Compound, Symmetry, System, Theory, Result
intermetallic Mg4RhCu, No. 97, spin-orbit: if heavy, r2SCAN meta-GGA, "electrical resistivity due to phonon scattering at 300 K in the direction of highest conductivity (r²SCAN plus any spin-orbit coupling correction) 13.65 μΩ·cm; resistivity anisotropy ρ_max/ρ_min (r2SCAN, with any spin-orbit correction) 1.50; phonon-limited resistivity at 77 K from the Ziman formula (r2SCAN, including any spin-orbit correction) 2.37 μΩ·cm; temperature coefficient of the phonon-limited resistivity at 300 K (r2SCAN, with any spin-orbit correction) 0.366 % per K; Drude scattering time τ at 300 K 31.2 fs; ħω_p (r²SCAN) 3.19 eV"
intermetallic CoBeAl3, No. 63, spin-orbit: if heavy, r2SCAN meta-GGA, "electrical resistivity due to phonon scattering at 300 K in the direction of highest conductivity (r²SCAN plus any spin-orbit coupling correction) 13.38 μΩ·cm; resistivity anisotropy ρ_max/ρ_min (r2SCAN, with any spin-orbit correction) 1.27; phonon-limited electrical resistivity at 77 K from the Ziman formula 1.26 μΩ·cm; temperature coefficient of the phonon-limited resistivity at 300 K (r2SCAN, with any spin-orbit correction) 0.421 % per K; Drude relaxation time at 300 K (r2SCAN, with any spin-orbit correction) 19.4 fs; Drude plasma frequency from r2SCAN, SOC-corrected where applicable 4.16 eV"
Y2ZrNb2B10, P6mm, spin-orbit: if heavy, r2SCAN meta-GGA, "electrical resistivity due to phonon scattering at 300 K in the direction of highest conductivity (r²SCAN plus any spin-orbit coupling correction) 9.59 μΩ·cm; resistivity anisotropy ρ_max/ρ_min (r2SCAN, with any spin-orbit correction) 2.01; phonon-limited resistivity at 77 K from the Ziman formula (r2SCAN, including any spin-orbit correction) 0.61 μΩ·cm; temperature coefficient of the phonon-limited resistivity at 300 K (r2SCAN, with any spin-orbit correction) 0.517 % per K; Drude scattering time τ at 300 K 30.4 fs; ħω_p (r²SCAN) 3.74 eV"
chromium boride (CrB4), No. 58, -, r2SCAN meta-GGA, electrical resistivity due to phonon scattering at 300 K in the direction of highest conductivity (r²SCAN plus any spin-orbit coupling correction) 10.91 μΩ·cm
rhodium silicide (Rh2Si), No. 225, spin-orbit: if heavy, r2SCAN meta-GGA, "electrical resistivity due to phonon scattering at 300 K in the direction of highest conductivity (r²SCAN plus any spin-orbit coupling correction) 6.58 μΩ·cm; resistivity anisotropy ρ_max/ρ_min (r2SCAN, with any spin-orbit correction) 1.00; phonon-limited resistivity at 77 K from the Ziman formula (r2SCAN, including any spin-orbit correction) 1.03 μΩ·cm; temperature coefficient of the phonon-limited resistivity at 300 K (r2SCAN, with any spin-orbit correction) 0.367 % per K; Drude relaxation time at 300 K (r2SCAN, with any spin-orbit correction) 12.0 fs; Drude plasma frequency from r2SCAN, SOC-corrected where applicable 7.88 eV"
yttrium nitride (Y4N3), No. 166, spin-orbit: if heavy, r2SCAN meta-GGA, "electrical resistivity due to phonon scattering at 300 K in the direction of highest conductivity (r²SCAN plus any spin-orbit coupling correction) 21.46 μΩ·cm; resistivity anisotropy ρ_max/ρ_min (r2SCAN, with any spin-orbit correction) 6.02; phonon-limited electrical resistivity at 77 K from the Ziman formula 2.26 μΩ·cm; temperature coefficient of the phonon-limited resistivity at 300 K (r2SCAN, with any spin-orbit correction) 0.437 % per K; Drude relaxation time at 300 K (r2SCAN, with any spin-orbit correction) 20.4 fs; Drude plasma frequency from r2SCAN, SOC-corrected where applicable 2.84 eV"
scandium magnesium aluminum boride (ScMg2AlB8), No. 191, spin-orbit: if heavy, r2SCAN meta-GGA, "electrical resistivity due to phonon scattering at 300 K in the direction of highest conductivity (r²SCAN plus any spin-orbit coupling correction) 6.67 μΩ·cm; resistivity anisotropy ρ_max/ρ_min (r2SCAN, with any spin-orbit correction) 3.49; phonon-limited resistivity at 77 K from the Ziman formula (r2SCAN, including any spin-orbit correction) 0.24 μΩ·cm; temperature coefficient of the phonon-limited resistivity at 300 K (r2SCAN, with any spin-orbit correction) 0.580 % per K; Drude relaxation time at 300 K (r2SCAN, with any spin-orbit correction) 24.0 fs; Drude plasma frequency from r2SCAN, SOC-corrected where applicable 4.83 eV"
zirconium niobium germanide (Zr3Nb2Ge3), No. 193, spin-orbit: if heavy, r2SCAN meta-GGA, "electrical resistivity due to phonon scattering at 300 K in the direction of highest conductivity (r²SCAN plus any spin-orbit coupling correction) 32.97 μΩ·cm; resistivity anisotropy ρ_max/ρ_min (r2SCAN, with any spin-orbit correction) 3.31; phonon-limited resistivity at 77 K from the Ziman formula (r2SCAN, including any spin-orbit correction) 9.08 μΩ·cm; temperature coefficient of the phonon-limited resistivity at 300 K (r2SCAN, with any spin-orbit correction) 0.366 % per K; Drude relaxation time at 300 K (r2SCAN, with any spin-orbit correction) 10.8 fs; Drude plasma frequency from r2SCAN, SOC-corrected where applicable 2.71 eV"
Ti2CuAl5, P4/mmm, spin-orbit: if heavy, r2SCAN meta-GGA, "electrical resistivity due to phonon scattering at 300 K in the direction of highest conductivity (r²SCAN plus any spin-orbit coupling correction) 7.62 μΩ·cm; resistivity anisotropy ρ_max/ρ_min (r2SCAN, with any spin-orbit correction) 1.33; phonon-limited resistivity at 77 K from the Ziman formula (r2SCAN, including any spin-orbit correction) 0.74 μΩ·cm; temperature coefficient of the phonon-limited resistivity at 300 K (r2SCAN, with any spin-orbit correction) 0.411 % per K; Drude relaxation time at 300 K (r2SCAN, with any spin-orbit correction) 25.0 fs; Drude plasma frequency from r2SCAN, SOC-corrected where applicable 4.63 eV"
Nb3Mo, Fm-3m, spin-orbit: if heavy, r2SCAN meta-GGA, "electrical resistivity due to phonon scattering at 300 K in the direction of highest conductivity (r²SCAN plus any spin-orbit coupling correction) 11.73 μΩ·cm; resistivity anisotropy ρ_max/ρ_min (r2SCAN, with any spin-orbit correction) 1.00; phonon-limited resistivity at 77 K from the Ziman formula (r2SCAN, including any spin-orbit correction) 1.72 μΩ·cm; temperature coefficient of the phonon-limited resistivity at 300 K (r2SCAN, with any spin-orbit correction) 0.365 % per K; Drude relaxation time at 300 K (r2SCAN, with any spin-orbit correction) 5.6 fs; Drude plasma frequency from r2SCAN, SOC-corrected where applicable 8.61 eV"
BaCaAg4, P6/mmm, spin-orbit: if heavy, r2SCAN meta-GGA, "electrical resistivity due to phonon scattering at 300 K in the direction of highest conductivity (r²SCAN plus any spin-orbit coupling correction) 10.71 μΩ·cm; resistivity anisotropy ρ_max/ρ_min (r2SCAN, with any spin-orbit correction) 3.03; phonon-limited resistivity at 77 K from the Ziman formula (r2SCAN, including any spin-orbit correction) 3.08 μΩ·cm; temperature coefficient of the phonon-limited resistivity at 300 K (r2SCAN, with any spin-orbit correction) 0.341 % per K; Drude relaxation time at 300 K (r2SCAN, with any spin-orbit correction) 19.5 fs; Drude plasma frequency from r2SCAN, SOC-corrected where applicable 4.27 eV"
gamma-MoC, No. 187, spin-orbit: if heavy, r2SCAN meta-GGA, "electrical resistivity due to phonon scattering at 300 K in the direction of highest conductivity (r²SCAN plus any spin-orbit coupling correction) 7.80 μΩ·cm; resistivity anisotropy ρ_max/ρ_min (r2SCAN, with any spin-orbit correction) 1.30; phonon-limited resistivity at 77 K from the Ziman formula (r2SCAN, including any spin-orbit correction) 0.33 μΩ·cm; temperature coefficient of the phonon-limited resistivity at 300 K (r2SCAN, with any spin-orbit correction) 0.542 % per K; Drude relaxation time at 300 K (r2SCAN, with any spin-orbit correction) 33.3 fs; Drude plasma frequency from r2SCAN, SOC-corrected where applicable 4.17 eV"